Computed values

Calculations on the Hf_Zr–Y_Zr center in m-zirconia with HSE06 (remark: shallow levels aren't counted) yield a highest stable charge of 1 e and a lowest stable charge of -1 e.

With HSE06, we obtain for the (110) surface of K6Co2O5 (P42/mnm) (ending in CoO2 over 4 K, from the bulk band edges) an electron affinity of 0.30 eV.

Calculations on the Nb_Ti–Vac_Ti center in rutile titanium dioxide with r²SCAN (remark: sensitive to the host's soft mode; the host may rearrange around Nb_Ti–v_Ti(0)) yield a metastable transition level above valence band (0/-1) of 0.49 eV.

Calculations on tetragonal scheelite bismuth vanadate(101) surface (I41/a) (Bi-terminated, with O beneath) with r²SCAN yield a surface energy of 0.44 J/m².

Calculations on N on Te's site in BiGaTe (Cm) (site 2a at 0.25 0 0.68, in the growth that favours it most) with r2SCAN+rVV10 with HSE06 band edges yield a formation energy with Fermi level at valence band top (charge 0) of 2.56 eV and a formation energy with Fermi level at valence band top (charge -1) of 2.73 eV.

Calculations on the (010) surface plane of SrCo(AsO4)(OH) (P212121) (O-terminated, with H and 2 O beneath) with r2SCAN+U yield a tensile surface stress averaged over directions of 0.2 N/m.

Calculations on SrBi2O6(0001) surface (P-31m) (terminated by a half layer of Sr, with 3 O beneath) with r²SCAN yield a surface energy of 0.74 J/m².

With r²SCAN, we obtain for the (110) surface of V (Im-3m) (ending in V over V) a tensile surface stress averaged over directions of 1.5 N/m.

Calculations on the Al_Zn–N_O center in InGaZnO4 (IGZO) (P2/m) (an ordered alloy) with HSE06 (remark: Al_Zn–N_O(+5) has rearranged away from the named sites; Al_Zn–N_O(+5) may not be converged; the host may rearrange around Al_Zn–N_O(+5); N_O(+4) may not be converged) yield a binding energy (positive if they attract) (Al_Zn(+1) + N_O(+4) → Al_Zn–N_O(+5)) of -1.94 eV.

With HSE06, we obtain for the (001) surface of CuMgZnF6 (P42nm) (ending in ZnF2 over MgF2, from the bulk band edges) an electron affinity of 3.60 eV.

Calculations on ScZr2N3(0001) surface (P-3m1) (Sc-terminated, with N beneath) with r²SCAN yield a work function of 4.41 eV.

Calculations on the (001) surface of YSc2Te4 (C2/m) (ending in Te over Y) with r2SCAN+rVV10 yield a work function of 4.15 eV.

With r2SCAN with HSE06 band edges, we obtain for the P_i defect in chalcopyrite cadmium silicon phosphide (in the growth that favours it most) a formation energy with Fermi level in mid gap of 2.89 eV.

Calculations on the Vac_Ga defect in beta-sodium gallate (in the growth that favours it most) with r2SCAN with HSE06 band edges (remark: further charges may be stable) yield a formation energy with Fermi level at valence band top (charge +3) of 2.45 eV, a formation energy with Fermi level at valence band top (charge +2) of 2.50 eV, a formation energy with Fermi level at valence band top (charge +1) of 2.92 eV, a formation energy with Fermi level at valence band top (charge 0) of 5.02 eV, a formation energy with Fermi level at valence band top (charge -1) of 8.17 eV and a formation energy with Fermi level at valence band top (charge -2) of 11.20 eV.

Calculations on the Vac_O defect in La3GaO6 (Cmc21) (site 8b at 0.16 0.01 0.27) with HSE06 (remark: further charges may be stable) yield a transition level above valence band (+2/+1) of 3.60 eV, a transition level below conduction band (+2/+1) of 1.88 eV, a transition level above valence band (+1/0) of 4.65 eV and a transition level below conduction band (+1/0) of 0.83 eV.

Calculations on the Vac_Ag defect in monoclinic silver carbonate with r2SCAN with HSE06 band edges yield a transition level above valence band (0/-1) of 0.11 eV and a transition level below conduction band (0/-1) of 1.77 eV.

Calculations on the F_O defect in alpha-hafnium tungstate (site 4a at 0.48 0.48 0.48, in the growth that favours it most) with r2SCAN with HSE06 band edges (remark: further charges may be stable) yield a formation energy with Fermi level in mid gap of -0.23 eV.

With r2SCAN+U, we obtain for the (010) surface of Ba6Mn5O16 (Cmce) (ending in BaO (out of BaMnO) over MnO, 2 O, BaO, Mn (out of BaMnO) and BaO, from the bulk band edges) an electron affinity of 1.44 eV.

Calculations on dolomite-type MgSn(BO3)2 with r2SCAN with HSE06 band edges yield a p type limit above valence band of 1.74 eV and a n type limit below conduction band of 1.00 eV.

Calculations on the (21-30) surface plane of AgAlO2 (silver aluminate) (P63/mmc) (AgO2-terminated, with 2 Al beneath) with r²SCAN yield a surface energy of 1.30 J/m².

Calculations on the Mg_Y defect in YZnPO (R-3m) with r2SCAN with HSE06 band edges yield a transition level above valence band (0/-1) of 0.02 eV and a transition level below conduction band (0/-1) of 2.02 eV.

Calculations on TlCuHfS3(011) surface (Cmcm) (Cu-terminated, with S beneath) with r²SCAN yield a filled surface states above valence top of 0.36 eV and a tensile surface stress averaged over directions of 0.1 N/m.

Calculations on the Co_Zn defect in CuZn2AlSe4 (I-42m) with r2SCAN with HSE06 band edges yield a transition level above valence band (0/-1) of 1.95 eV and a transition level below conduction band (0/-1) of 0.29 eV.

With r²SCAN, we obtain for Nd3CuSnS7(11-20) surface (P63) (terminated by a half layer of Cu2Sn2S2, with 2 S beneath) (remark: 4f levels left out) a filled surface states above valence top of 0.46 eV and a tensile surface stress averaged over directions of 0.4 N/m.